DFT results

1. CoCr2Se4 (C2/m): r²SCAN+rVV10 calculated band gap 0.37 eV
2. Y₅Ni₆ (010) surface (Cmmm): the study of adsorption in HSE06+D4 (starting from r²SCAN's structures) (remark: on one of two sides that nearly tie) adsorption energy of H by HSE06+D4 -0.99 eV, adsorption energy of CO by HSE06+D4 -2.35 eV, adsorption energy of H less that of CO by HSE06+D4 1.36 eV